formula; space group; system; theory; remark; net spin magnetic moment per cell [μ_B]; maximum atom-resolved spin moment [μ_B]
Cu₂LaMg₆; P4/mmm, #123; Mn at the Cu position (MnCu), x_Mn = 25%; AM05; -; 3.405; 3.774
stannite HgCu₂SiTe₄; I4̄2m, #121; Pb at the Hg position (PbHg), 1 out of 4; AM05; -; 0.003; 0.000
SiO₂; R3̄, #148; Ga at the Si position (GaSi), 1 out of 12; mBEEF; -; 1; 0.445
CuCo2As2O8; P-1; Sb substituting for As, 1 in 8; TM; doubtful; 26; 2.677